According to N12, a vanadium-on-chromium substitution in ScCrO4 (space group I41/amd, no. 141) (1-in-6 replacement) has a density of states within about 0.4 eV of the Fermi level of 0.336 states/eV per atom, a spin polarisation near the Fermi level of 90.77 %, a net spin moment of the cell of 4.991 μB and a largest spin moment on one atom of 0.878 μB.
At the GGA-PBEsol level, a neutral tin vacancy in V3Sn (space group P4/mmm, no. 123) (32-site supercell, μ_V at the V-rich limit) shows a formation energy of 3.02 eV.